First-principles data

A neutral Zr vacancy (V_Zr) in Zr2Ge3SiN8 (No. 44) (28-atom cell, μi = μi(pure element)) was studied in SCAN (remark: doubtful: it includes the strain energy of another functional's geometry), where its energy of formation equals 10.77 eV.
Within vdW-DF3-opt1, K2CdTiO4 (No. 82) is found to have a theoretical maximum gap around the Fermi energy of 2.963 eV and a theoretical energy gap between occupied and unoccupied states of 2.963 eV.
Within PBEsol, the (010) surface of YTaN2 (Pnma) (6.4 Å film) is found to have an electron work function of 3.36 eV.
Within LDA, Ti6Rh7Al16 (No. 225) (remark: doubtful: it includes the strain energy of another functional's geometry) is found to have a formation enthalpy of -0.74 eV per atom.